Calculated properties

Hg2CdZnS4 (I-42m)
functional: r2SCAN with spin-orbit coupling
spin splitting at the valence edge in r2SCAN: 0.000 meV
linear coefficient of the valence edge's spin splitting in r2SCAN: 0.22 eV Å
share of Rashba's pattern in the valence edge's spins in r2SCAN: 0.00 %
spin splitting at the conduction edge in r2SCAN: 0.000 meV
linear coefficient of the conduction edge's spin splitting in r2SCAN: 0.07 eV Å

Ga8BiAs7 (F-43m)
functional: r2SCAN with spin-orbit coupling
spin splitting at the valence edge in r2SCAN: 0.000 meV
spin splitting at the conduction edge in r2SCAN: 0.000 meV
linear coefficient of the conduction edge's spin splitting in r2SCAN: 0.00 eV Å
share of Rashba's pattern in the conduction edge's spins in r2SCAN: 0.00 %
valley splitting of the valence edge in r2SCAN: 0.000 meV

Bi28Mo2O47 (P1)
functional: r2SCAN with spin-orbit coupling
spin splitting at the valence edge in r2SCAN: 0.000 meV
linear coefficient of the valence edge's spin splitting in r2SCAN: 0.02 eV Å
share of Rashba's pattern in the valence edge's spins in r2SCAN: 0.00 %
spin splitting at the conduction edge in r2SCAN: 32 meV
linear coefficient of the conduction edge's spin splitting in r2SCAN: 0.27 eV Å

ScSbTe3 (R3m)
functional: r2SCAN with spin-orbit coupling
spin splitting at the valence edge in r2SCAN: 200 meV
linear coefficient of the valence edge's spin splitting in r2SCAN: 2.47 eV Å
share of Rashba's pattern in the valence edge's spins in r2SCAN: 100 %
share of the valence edge's spins on one axis in r2SCAN: 50 %
overall share of the valence edge's spins on one axis in r2SCAN: 50 %

Mg4HgSe5 (R3m)
functional: r2SCAN with spin-orbit coupling
spin splitting at the valence edge in r2SCAN: 0.000 meV
linear coefficient of the valence edge's spin splitting in r2SCAN: 0.00 eV Å
share of Rashba's pattern in the valence edge's spins in r2SCAN: 0.00 %
spin splitting at the conduction edge in r2SCAN: 0.000 meV
linear coefficient of the conduction edge's spin splitting in r2SCAN: 0.07 eV Å

Cu2CdSnSe2S2 (C2)
functional: r2SCAN with spin-orbit coupling
spin splitting at the valence edge in r2SCAN: 13 meV
linear coefficient of the valence edge's spin splitting in r2SCAN: 0.42 eV Å
share of Rashba's pattern in the valence edge's spins in r2SCAN: 38 %
share of the valence edge's spins on one axis in r2SCAN: 81 %
overall share of the valence edge's spins on one axis in r2SCAN: 81 %